DFT results

| compound | symmetry | theory | D(E_F) [per eV per atom] |
|---|---|---|---|
| ZrNiRhIn | F-43m | r2SCAN | 0.38 |
| Fe1 Ru1 Si2 | #123 | r2SCAN | 0.18 |
| Co1 Fe3 | #10 | r2SCAN | 0.33 |
| Cs1 Se2 | #15 | r2SCAN+rVV10 | 0.057 |
| SrIn4Sn4 | P42/nmc | r2SCAN | 0.18 |
| Au4 Ba5 | #14 | r2SCAN | 0.68 |
| Ga1 Mn2 Mo1 | #123 | r2SCAN | 0.60 |
| C4 O1 Ti5 | #71 | r2SCAN | 0.26 |